Computed values

Formula; Space group; System; Functional; Result
monoclinic ordered Hf0.5Zr0.5N; C2/m; -3.6% strain along [010], no Poisson relaxation; DFT (PBE); "mean distance to the nearest neighbour 2.221 Å; shortest distance from Zr to its first shell of neighbours 2.238 Å; longest distance from Zr to its first shell of neighbours 2.299 Å"
trigonal AgAlO2; P3m1; in the unit cell of AgGaO2; DFT-LDA; "mean distance to the nearest neighbour 1.873 Å; mean distance from the Al site to its 4 nearest neighbours 1.827 Å"
Bi2Ga4Se6Te3; -; sheet, in the unit cell of Bi2Sb4Se6Te3; DFT (PBE); "mean distance to the nearest neighbour 2.664 Å; height between the outermost atoms 7.040 Å; mean distance from the Ga site to its 6 nearest neighbours 2.893 Å"
orthorhombic Al3As2Sb; Imm2; (001)-plane biaxial strain: +2%, cell clamped out of plane; DFT (PBEsol); "mean distance to the nearest neighbour 2.523 Å; shortest distance from As to its first shell of neighbours 2.495 Å; longest distance from As to its first shell of neighbours 2.523 Å"
PbVCSn; P3m1; on the lattice of PbSiCSn; DFT (PBE); mean distance to the nearest neighbour 2.246 Å
orthorhombic CuScS2; Pmn21; in the unit cell of CuGaS2; DFT (PBE); "mean distance to the nearest neighbour 2.342 Å; mean distance from the Sc site to its 4 nearest neighbours 2.547 Å"
GaAlO3; R3m; -3% uniaxial strain along [1-100], other dimensions held; PBE+D3(BJ); "mean distance to the nearest neighbour 1.838 Å; shortest distance from Ga to its first shell of neighbours 1.824 Å; longest distance from Ga to its first shell of neighbours 1.830 Å"
rhombohedral ordered In0.5Al1.5O3; R3; (10-10)-plane biaxial strain: +1.5%, cell clamped out of plane; DFT (PBE); "mean distance to the nearest neighbour 1.925 Å; shortest distance from Al to its first shell of neighbours 1.890 Å; longest distance from Al to its first shell of neighbours 2.078 Å"
hexagonal CuC6; P6/mmm; in the unit cell of AuC6; DFT (PBEsol); "mean distance to the nearest neighbour 1.655 Å; mean distance from the Cu site to its 12 nearest neighbours 3.086 Å"
GeBiSbTe4; -; sheet, +3% uniaxial strain along the shortest lattice vector, other dimensions fixed; DFT (PBE); "mean distance to the nearest neighbour 3.025 Å; height between the outermost atoms 10.81 Å; shortest distance from Bi to its first shell of neighbours 3.062 Å; longest distance from Bi to its first shell of neighbours 3.298 Å"
trigonal GeSSe; P3m1; +2% strain along [11-20], no Poisson relaxation; PBE+D3(BJ); "mean distance to the nearest neighbour 2.492 Å; shortest distance from S to its first shell of neighbours 2.436 Å; longest distance from S to its first shell of neighbours 2.469 Å"
hexagonal ZrFe6Ge6; P6/mmm; +4.5% shear deformation between [1-100] and [11-20]; DFT (PBE); "mean distance to the nearest neighbour 2.519 Å; shortest distance from Ge to its first shell of neighbours 2.476 Å; longest distance from Ge to its first shell of neighbours 2.770 Å"